Computed values

Q: What does r2SCAN meta-GGA give for Au2NbAl in P4/mmm?
A: The electronic density of states at the Fermi level N(E_F) is 0.50 per eV per atom.

Q: What does r2SCAN meta-GGA give for Mg2BaCsF7 in P4/mmm?
A: The CBM effective mass is 0.55 m_e.

Task: estimate the r2SCAN+rVV10 result for the 121Sb Mössbauer spectrum of Yb2CdSb2 in Cmc21.
Answer: ⟨δ⟩ relative to InSb 1.14 mm/s

Q: What does r2SCAN meta-GGA give for Cu3Ba in P63/mmc?
A: The barium 5p occupation number per atom is 6.0, the centroid of the occupied Ba 5p PDOS (E_F = 0) is -14.07 eV, the copper 3d occupation number per atom is 9.8 and the centroid of the occupied Cu 3d PDOS (E_F = 0) is -2.90 eV.

Q: What does r2SCAN meta-GGA give for ordered YCu2Ga1.5Al0.5 in P-4m2?
A: The electronic density of states at the Fermi level N(E_F) is 0.45 per eV per atom.

Task: estimate the r2SCAN meta-GGA result for Sc2Y5La in Pbam.
Answer: main component V_zz of the EFG tensor at La 6.71 ×10²¹ V/m², La quadrupolar asymmetry parameter η_Q 0.87, size of the La NMR quadrupolar coupling C_Q 33.4 MHz and La NQR frequency ν_NQR (highest line) 6.58 MHz

Q: What does r2SCAN+rVV10 shifted to the HSE06 gap give for BiTlO2 in C2/c?
A: The calculated excess of the optical onset over the energy gap is 1.16 eV, the photon energy at which the direct absorption coefficient reaches 10 μm⁻¹ is 3.49 eV, the α_direct at λ = 589 nm is 0.00 per μm and the ideal solar cell efficiency η (thickness L = 0.5 μm, direct absorption) is 3.3 %.

Q: What does r2SCAN meta-GGA give for Ir2BaB2 in I4/mmm?
A: The barium 5p occupation number per atom is 6.0, the centroid of the occupied Ba 5p PDOS (E_F = 0) is -13.75 eV, the iridium 5d occupation number per atom is 7.9, the centroid of the occupied Ir 5d PDOS (E_F = 0) is -3.85 eV, the boron 2p occupation number per atom is 2.6 and the centroid of the occupied B 2p PDOS (E_F = 0) is -4.24 eV.

Task: estimate the r2SCAN meta-GGA result for TbRbO2 in R-3m.
Answer: n-type DOS effective mass 1.3 m_e, effective density of states in the conduction band at room temperature 3.8e+19 cm^-3, energy separation between the two lowest conduction bands 2.49 eV, valence-band hole effective mass 2.2 m_e, valence band DOS mass 6.8 m_e and effective density of states at the valence band edge at room temperature 4.4e+20 cm^-3

Q: What does r2SCAN meta-GGA give for Ga4Rh5Zr in P4/mmm?
A: The Rh–Ga nearest-neighbor distance is 2.56 angstrom and the Zr–Rh nearest-neighbor distance is 2.88 angstrom.

Task: estimate the r2SCAN meta-GGA result for Ho3LaS6 in P21/m.
Answer: CBM effective mass 0.72 m_e

Q: What does r2SCAN meta-GGA give for Pb4Zr3TiO12 in Cm?
A: The stiffness matrix element C11 is 183 GPa, the stiffness matrix element C12 is 72.2 GPa, the stiffness matrix element C13 is 106 GPa, the stiffness matrix element C22 is 237 GPa, the stiffness matrix element C23 is 99.8 GPa and the stiffness matrix element C33 is 160 GPa.

Q: What does r2SCAN meta-GGA give for RuMn2Nb3 in P4/mmm?
A: The CIELAB lightness L* is 83, the CIELAB a* (+ red, − green) is -1, the yellowness (b*) is 1 and the chroma in the CIE L*a*b* colour space is 1.

Task: estimate the r2SCAN shifted to the HSE06 gap result for CaPtTeO6 in P312.
Answer: long-wavelength refractive index 2.04, electronic part of the relative permittivity (ε_el) 4.16, index of refraction at 589 nm 2.09, Δn(λ → ∞) 0.184, Δn at 589 nm 0.207 and reciprocal dispersive power 28

Q: What does r2SCAN meta-GGA give for SrIr2Sn2 in P4/nmm?
A: The imaginary part of the dielectric constant due to interband transitions at 3 eV is 8.2 and the imaginary part of the dielectric constant due to interband transitions at 5 eV is 5.8.

Task: estimate the r2SCAN meta-GGA result for SnMgEr in I4/mmm.
Answer: CIELAB lightness L* 74, CIELAB a* (+ red, − green) -3, yellowness (b*) 2 and chroma in the CIE L*a*b* colour space 4